Calculated properties

crystal; case; theory; remark; result
amorphous In-Ga-Zn oxide (In:Ga:Zn = 3:2:1); O atom (neighbours Ga at 1.82 Å (which has 4 O), Ga at 1.83 Å (4 O), In at 2.11 Å (6 O)), defect-free, quenched sample 4, 1 eV broadening, energy scale calibrated to ZnO's measured peak; LAK with a full core hole on r²SCAN geometries; "such values missed their lab check; a learned potential made the glass"; "O K-edge XANES onset energy at σ = 0.25 Mb 532.49 eV; O K-edge XAS intensity-weighted average energy (IWAE, 528–548 eV) 539.04 eV; O K-edge XANES peak energy (peak 1 of 3) 534.3 eV; E_peak (O K-edge XAS, 2nd of 3 peaks) 537.6 eV; hν at O K-edge XAS peak 3 of 3 546.8 eV"
amorphous In-Zn-O with In:Zn = 2:1; O atom (neighbours Zn at 1.92 Å (which has 4 O), In at 2.07 Å (6 O), In at 2.09 Å (5 O)), defect-free quenched configuration #4, spectral broadening 1 eV, measured ZnO peak used as the energy calibration standard; LAK with a full core hole on r²SCAN geometries; "such values missed their lab check; a learned potential made the glass"; "O K-edge XANES onset energy at σ = 0.25 Mb 531.21 eV; O K-edge XAS intensity-weighted average energy (IWAE, 528–548 eV) 538.40 eV; O K-edge XANES peak energy (peak 1 of 3) 532.9 eV; E_peak (O K-edge XAS, 2nd of 3 peaks) 537.6 eV; hν at O K-edge XAS peak 3 of 3 543.4 eV"
a-InGaZnO₄; O atom (neighbours Ga at 1.85 Å (which has 4 O), Zn at 2.07 Å (5 O), Zn at 2.12 Å (5 O), In at 2.18 Å (6 O)), defect-free quenched configuration #6, spectral broadening 1 eV, measured ZnO peak used as the energy calibration standard; r²SCAN with a full core hole; "such values missed their lab check; a learned potential made the glass"; "O K-edge XANES onset energy at σ = 0.25 Mb 532.61 eV; O K-edge XAS intensity-weighted average energy (IWAE, 528–548 eV) 538.43 eV; O K-edge XANES peak energy (peak 1 of 3) 534.6 eV; E_peak (O K-edge XAS, 2nd of 3 peaks) 538.8 eV; hν at O K-edge XAS peak 3 of 3 543.5 eV"
amorphous In-Zn-O with In:Zn = 5:1; O atom (neighbours Zn at 2.02 Å (which has 4 O), In at 2.09 Å (6 O), In at 2.21 Å (6 O), In at 2.29 Å (6 O)), defect-free quenched configuration #6, spectral broadening 1 eV, measured ZnO peak used as the energy calibration standard; r²SCAN with half a core hole; "such values missed their lab check; a learned potential made the glass"; "O K-edge XANES onset energy at σ = 0.25 Mb 531.62 eV; O K-edge XAS intensity-weighted average energy (IWAE, 528–548 eV) 538.37 eV; O K-edge XANES peak energy (peak 1 of 2) 534.1 eV; E_peak (O K-edge XAS, 2nd of 2 peaks) 537.9 eV"
amorphous Ga-Zn-O with Ga:Zn = 1:1; O atom (neighbours Ga at 1.88 Å (which has 4 O), Ga at 1.88 Å (4 O), Ga at 1.97 Å (5 O)), defect-free quenched configuration #5, spectral broadening 1 eV, measured ZnO peak used as the energy calibration standard; r²SCAN with a full core hole; "such values missed their lab check; a learned potential made the glass"; "O K-edge XANES onset energy at σ = 0.25 Mb 532.97 eV; O K-edge XAS intensity-weighted average energy (IWAE, 528–548 eV) 538.55 eV; O K-edge XANES peak energy (peak 1 of 2) 535.3 eV; E_peak (O K-edge XAS, 2nd of 2 peaks) 546.0 eV"
amorphous Ga-Zn-O with Ga:Zn = 5:1; "O atom (neighbours Ga at 1.84 Å (which has 3 O), Ga at 1.86 Å (4 O), Zn at 1.87 Å (4 O); 2.96 Å from the defect) at an O vacancy (charge 0; the missing O was bonded to 3 Ga; nearest metals Ga at 1.5 Å, Ga at 1.6 Å, Ga at 2.2 Å, Ga at 3.4 Å and Ga at 3.7 Å), spectral broadening 1 eV, measured ZnO peak used as the energy calibration standard"; LAK with a full core hole on r²SCAN geometries; "such values missed their lab check; a learned potential made the glass"; "O K-edge XANES onset energy at σ = 0.25 Mb 532.80 eV; O K-edge XAS intensity-weighted average energy (IWAE, 528–548 eV) 538.80 eV; O K-edge XANES peak energy (peak 1 of 2) 535.1 eV; E_peak (O K-edge XAS, 2nd of 2 peaks) 537.0 eV"
amorphous mixed oxide of indium, gallium and zinc in the atomic proportions 2:3:1; O atom (neighbours Ga at 1.84 Å (which has 5 O), Ga at 1.87 Å (4 O)), defect-free quenched configuration #5, spectral broadening 1 eV, measured ZnO peak used as the energy calibration standard; LAK with a full core hole on r²SCAN geometries; "such values missed their lab check; a learned potential made the glass"; "O K-edge XANES onset energy at σ = 0.25 Mb 531.91 eV; O K-edge XAS intensity-weighted average energy (IWAE, 528–548 eV) 538.32 eV; O K-edge XANES peak energy (peak 1 of 3) 534.3 eV; E_peak (O K-edge XAS, 2nd of 3 peaks) 536.8 eV; hν at O K-edge XAS peak 3 of 3 542.1 eV"
amorphous In-Zn-O with In:Zn = 1:2; O atom (neighbours Zn at 1.96 Å (which has 4 O), Zn at 1.97 Å (4 O), Zn at 1.99 Å (4 O), Zn at 2.04 Å (4 O)), defect-free cell from quench 2, reconstructed into a lower-energy geometry, 1 eV spectral smearing, energy scale anchored to the experimental peak of ZnO; LAK with a full core hole on r²SCAN geometries; "such values missed their lab check; a learned potential made the glass"; "O K-edge XANES onset energy at σ = 0.25 Mb 532.13 eV; O K-edge XAS intensity-weighted average energy (IWAE, 528–548 eV) 538.62 eV; O K-edge XANES peak energy (peak 1 of 2) 534.4 eV; E_peak (O K-edge XAS, 2nd of 2 peaks) 539.4 eV"